DFT-HSE06 gives NaLiGeTeO6 (R3) (-1% equibiaxial strain in (0001)) a calculated direct band gap of 5.559 eV, a strain energy Es of 2.885 meV atom⁻¹ and a mean in-plane normal stress in the tension-positive convention of -3.649 GPa. DFT-r2SCAN gives LaLuO3 (P3m1) a calculated direct band gap of 4.840 eV. In the lab, LaLuO3 (perovskite, Pnma) shows an optical gap of 5.6 eV. r2SCAN+D3(BJ) predicts that C8H7SbTe2 (P21) has a calculated direct band gap of 0.759 eV. PBEsol+D3(BJ) predicts that C14H8S6 (P21/c) has a calculated direct band gap of 1.297 eV. DFT-HSE06 gives Sn2GeSe6 (R-3) a calculated direct band gap of 1.234 eV. DFT-HSE06 gives AlGaNb2O8 (Cm) (uniaxial strain ε = -0.5% along [001]) a calculated direct band gap of 5.366 eV. DFT (LDA) predicts that Kr (Im-3m) (at 2 GPa) has a calculated direct band gap of 7.001 eV. In the lab, Kr (solid, Fm-3m) at ambient pressure shows a band gap of 11.6 eV (single crystal). SCAN0 predicts that Li2BaAsP (I4mm) has a calculated direct band gap of 1.886 eV. DFT (LDA) gives CsY2F7 (Cmmm) a calculated direct band gap of 6.765 eV. HSEsol predicts that C6Cl2N2S4 (P21/c) has a calculated direct band gap of 1.405 eV. DFT-PBEsol predicts that wolframite-type InVO4 (P2/c) has a calculated direct band gap of 1.641 eV. DFT-HSE06 gives In2GaAlN4 (Amm2) (uniaxial strain ε = +1% along [100]) a calculated direct band gap of 1.869 eV, a median optical excitation energy of 8.034 eV, a strain energy Es of 0.919 meV atom⁻¹ and a uniaxial stress (tension positive) of 2.262 GPa.